rubidium gold silicide RbAu3Si (No. 160), +1.5% biaxial strain in the (11-20) plane, other dimensions held by GGA-PBEsol (remark: without LO-TO splitting) -> ω_max(Γ) 284 1/cm
Al2AsCuSe2 (No. 119) by PET-OMat-S (machine-learned potential) (remark: without LO-TO splitting) -> ω_max(Γ) 382 1/cm
cesium lithium tin fluoride CsLiSnF6 (No. 149) by GGA-PBEsol (remark: without LO-TO splitting) -> ω_max(Γ) 543 1/cm
BrF2Na (No. 194) by GGA-PBEsol (remark: without LO-TO splitting) -> ω_max(Γ) 520 1/cm
Li2BeGeSe4 (I-4) by r²SCAN (remark: without LO-TO splitting) -> ω_max(Γ) 475 1/cm
LiCdSb (F-43m) by GGA-PBEsol (remark: without LO-TO splitting) -> ω_max(Γ) 239 1/cm
CaZn2Ga2N4 (Cm) by PET-OMat-S (machine-learned potential) (remark: without LO-TO splitting) -> ω_max(Γ) 696 1/cm
NiCuTe (F-43m), at 5 GPa by r²SCAN (remark: without LO-TO splitting) -> ω_max(Γ) 237 1/cm
Ru-Pd compound RuPd5 (No. 189), -1.5% uniaxial strain along [11-20] by GGA-PBEsol (remark: without LO-TO splitting) -> ω_max(Γ) 230 1/cm
Cd2SSe2TeZn2 (No. 38) by Stillinger-Weber (force field) (remark: without LO-TO splitting) -> ω_max(Γ) 403 1/cm
RbMgSbI6 (P312), at 8 GPa by GGA-PBEsol (remark: without LO-TO splitting) -> ω_max(Γ) 288 1/cm
strontium palladium hydride SrPdH6 (No. 166) by HSE (remark: without LO-TO splitting) -> ω_max(Γ) 2059 1/cm